SrZrPd4Si4 (strontium zirconium palladium silicide) in P4mm, tetragonal was studied in MACE-MPA-0 (machine-learned potential), where its formation energy equals -0.7 eV/atom.

Within DFT-PBEsol, ordered Ta0.5Nb0.5P in P-6m2, hexagonal is found to have a volume of 16 Å³/atom.

ordered AlAs0.5Sb0.5 in R3m, rhombohedral was studied in CHGNet 0.3.0 (machine-learned potential) (remark: without LO-TO splitting), where its highest zone-center phonon equals 265 cm-1.

Within DFT (LDA), Ga4S3Se5Tl4 in P3m1, trigonal (+2% (0001) biaxial strain, out-of-plane dimension fixed) is found to have an energy relative to the unstrained cell of 6.131 meV/atom and a mean in-plane stress, positive in tension of 1.870 GPa.

ordered GaTe0.25Se0.75 in P3m1, trigonal was studied in PBE0@PBE, where its calculated band gap equals 1.9 eV.

Th5Sb3 (thorium antimonide) in P6_3/mcm, hexagonal was studied in DFT-PBEsol, where its volume equals 29 Å³/atom.

CoBiO4 (cobalt bismuth oxide) in Imma, orthorhombic was studied in PBE+U, where its volume equals 14 Å³/atom.

ordered Ba0.5Sr0.5Si2 in P2/m, monoclinic (+0.75% (010) biaxial strain) was studied in DFT-PBEsol, where its lattice constant a equals 5.168 Å, its lattice constant b equals 3.991 Å, its lattice constant c equals 6.997 Å, its density equals 3.880 g/cm³, its mean distance to the nearest neighbour equals 2.673 Å and its shortest distance from Ba to its first shell of neighbours equals 3.217 Å.

When AgCl (Fm-3m) is measured, the smallest direct gap is 5.15 eV (single crystal, direct transition at zone centre). silver chloride in P6_3mc, hexagonal was studied in hybrid DFT (HSE06), where its calculated smallest direct gap equals 2.664 eV.

PbMgSe2 (lead magnesium selenide) in P-6m2, hexagonal was studied in DFT (LDA), where its calculated band gap equals 0.0 eV.

Within DFT-PBE, HfO8Si2Sn in I-4m2, tetragonal is found to have a lowest optical phonon at the zone centre (negative if imaginary) of 142.0 cm⁻¹.

Within DFT-PBEsol, TiWO5 in I4mm (on the lattice of HfWO5) is found to have a calculated smallest direct gap of 0.562 eV.

Within DFT (LDA), Ga2PSb in P3m1 (at 3 GPa) (remark: without LO-TO splitting) is found to have a highest zone-center phonon of 366 cm-1.

intermetallic TaW2 in Fmmm, orthorhombic was studied in DFT-PBE, where its lowest optical phonon at the zone centre (negative if imaginary) equals 116.0 cm⁻¹.

Within MACE-MPA-0 (machine-learned potential), AsCl2KSr2 in P-6m2, hexagonal is found to have a bulk modulus of 22 GPa.

SnPtS4 (tin platinum sulfide) in P2/m, monoclinic was studied in r²SCAN+D3(BJ), where its calculated smallest direct gap equals 1.610 eV.